{"compound": "Li4P2Sr", "space_group": "R-3m", "method": "DFT (r2SCAN)", "energy above hull [meV/atom]": 0.0, "cohesive energy [eV/atom]": 3.09, "density [g/cm³]": 2.36}
{"compound": "GdOSi", "space_group": "R-3m", "method": "DFT (r2SCAN)", "energy above hull [meV/atom]": 0.0, "cohesive energy [eV/atom]": 6.14, "density [g/cm³]": 6.25}